DFT results

Crystal; Symmetry; Theory; Average DOS within approximately ±0.2 eV of the Fermi level [states/eV per atom]; Average Fermi velocity [10⁵ m/s]
ordered BaGa0.5Al0.5; R3m, rhombohedral; vdW-DF3-opt2; 0.705; 2.459